DFT results

- In-Ga-O in the amorphous phase (In:Ga at. ratio 1:2), Ga atom (bonded to 4 O; 3.15 Å from the defect) at an O vacancy holding two H (charge +2; as one H on metal and a hydroxyl; the missing O was bonded to 3 Ga; nearest metals Ga at 1.8 Å, Ga at 2.3 Å, Ga at 2.7 Å, Ga at 3.0 Å and Ga at 3.0 Å): LAK on r2SCAN geometries (remark: such values missed their lab check; a learned potential made the glass) ⁷¹Ga quadrupolar coupling constant C_Q -20.9 MHz
- amorphous Ga-Zn oxide (Ga:Zn = 2:1), Ga atom (with a share of the trapped electrons; neighbours O at 1.87, 1.90 and 1.96 Å; nearest metal Zn at 2.71 Å; 2.79 Å from the defect) at interstitial H (charge -1; as a hydroxyl; nearest metals Zn at 2.3 Å, Ga at 2.4 Å, Ga at 2.5 Å, Ga at 2.7 Å and Ga at 2.8 Å): LAK on r2SCAN geometries (remark: such values missed their lab check; a learned potential made the glass; metals trap two of the electrons; includes a lasting rearrangement of the glass; the sign means little, as η is near 1) ⁷¹Ga quadrupolar coupling constant C_Q 16.1 MHz, EFG asymmetry parameter η 0.93